Crystal & Case & Functional & Remark & Result \\
\hline
clean GaAs(110) with adsorbed RuO4 & adsorbed without dissociation, 0.74/nm² & r2SCAN+rVV10 in VASP & this method missed its lab check; partly dissociated, with a bond stretched by over 18%; a bond of the surface opens & adsorption energy (negative if bound) -2.59 eV \\
Ta(NMe2)5 adsorbed on Si(111), with one Cl on each top Si atom & adsorbed without dissociation, 0.87/nm² & HSE06-D3//r2SCAN+rVV10 & not checked against measurements; the gap nearly closes, so it's sensitive to the cell and method & adsorption energy (negative if bound) -0.69 eV \\
Si3H8 on NiSi(111), Ni/Si-terminated, precovered with EtCp at 1.9 nm⁻² & A = 1.54 nm² & r2SCAN+rVV10//rev-vdW-DF2 & the same calculation in rev-vdW-DF2 missed its lab check on clean surfaces & adsorption energy E_ads (negative = bound) -0.79 eV \\
SiH4 adsorbed on Si-terminated NbSi2(10-12) precovered with 5.2 I per nm² & 1.53 nm² cell & r2SCAN+rVV10//rev-vdW-DF2 & the same calculation in rev-vdW-DF2 missed its lab check on clean surfaces; the layer rearranges into a higher form than its reference, and a lower one may exist & adsorption energy E_ads (negative = bound) -0.37 eV \\
ruthenocene on a pristine ZrN(100) surface & adsorbed without dissociation, 0.73/nm² & r2SCAN+rVV10 & this method missed its lab check; partly dissociated, with a bond stretched by over 18% & adsorption energy (negative if bound) -2.09 eV \\
BCl3/α-Al2O3(1-102) (clean surface) & adsorbed without dissociation, 0.82/nm² & ωB97M-V//r2SCAN+rVV10 & not checked against measurements & adsorption energy (negative if bound) -2.86 eV \\
GaMe3 adsorbed on GaN(10-10), with one F on each top Ga and one H on each top N & coverage 1.01 per nm², intact & RPBE-D3//r2SCAN+rVV10 & not checked against measurements; at best metastable, as a reacted form is lower in r2SCAN+rVV10 & adsorption energy (negative if bound) -0.63 eV \\
atomic I adsorbed on Si-terminated NiSi2(111) precovered with 15.6 Si per nm² & 1.15 nm² cell & RPBE//rev-vdW-DF2 & the same calculation in rev-vdW-DF2 missed its lab check on clean surfaces & adsorption energy E_ads (negative = bound) -1.95 eV; change in adsorption energy relative to the clean surface (positive = weaker binding) 0.12 eV \\
Si2H6 on Cl/Rh(211) at an Cl precoverage of 5.6 atoms/nm² & A = 1.07 nm² & rev-vdW-DF2 & this method missed its lab check on clean surfaces; an adsorbed state may be short-lived; only a state on top of the layer, and a chemisorbed one may have been missed; it may split as it lands & adsorption energy E_ads (negative = bound) -0.32 eV \\
clean beta-phase Si3N4(0001) substrate after H2O2 adsorption & adsorbed without dissociation, 0.67/nm² & rev-vdW-DF2//r2SCAN+rVV10 & not checked against measurements; the surface is metastable, as it has a lower form; at best metastable, as a reacted form is lower in r2SCAN+rVV10 & adsorption energy (negative if bound) -1.82 eV \\
SiHCl3 on fluorinated r-TiO2(110) with terminal and bridging F densities of 5.2 and 5.2 nm⁻² & adsorbed without dissociation, 0.87/nm² & HSE06-D3//r2SCAN+rVV10 & not checked against measurements; depends on the slab's thickness; the surface is metastable, as it has a lower form; at best metastable, as a reacted form is lower in r2SCAN+rVV10 & adsorption energy (negative if bound) -0.51 eV \\
Al(CH3CH(CH2)CH3)3 adsorbed on Al-terminated RuAl(100) precovered with 2.5 (Cp) per nm² & 1.61 nm² cell & rev-vdW-DF2 & this method missed its lab check on clean surfaces & adsorption energy E_ads (negative = bound) -0.93 eV \\
Si2H6 adsorbed on Co/Si-terminated CoSi(100) precovered with 1.9 (Cp) per nm² & 1.56 nm² cell & RPBE//rev-vdW-DF2 & the same calculation in rev-vdW-DF2 missed its lab check on clean surfaces; it may split as it lands & adsorption energy E_ads (negative = bound) -1.20 eV \\
HBr adsorbed on the clean Ru(10-10) surface & adsorbed without dissociation, 1.09/nm² & r2SCAN+rVV10 & this method missed its lab check; at best metastable, as a reacted form is lower in r2SCAN+rVV10 & adsorption energy (negative if bound) -0.82 eV \\
HCOOH adsorbed on bare InP(110) & coverage 0.68 per nm², intact & rev-vdW-DF2//r2SCAN+rVV10 & the same calculation in r2SCAN+rVV10 missed its lab check & adsorption energy (negative if bound) -0.80 eV \\
MoCl4 adsorbed on Mo(321) precovered with 5.4 Al per nm² & 1.11 nm² cell & r2SCAN+rVV10//rev-vdW-DF2 & the same calculation in rev-vdW-DF2 missed its lab check on clean surfaces; it may split as it lands & adsorption energy E_ads (negative = bound) -4.56 eV \\